Calculated properties

| Crystal | System | Theory | Remark | Length of the new Si-Si bond in the product [Å] | Length of the new H-Si bond in the product [Å] |
|---|---|---|---|---|---|
| clean Si(001)-2×1 | reaction SiH2Cl2(g) → SiHCl2* + H* (dissociative adsorption) at facing atoms of two dimer rows (bare Si and bare Si), 2.36 nm² cell | r2SCAN+rVV10 | a state with two lone dangling bonds may have a lower, spin-polarized form | 2.32 | 1.49 |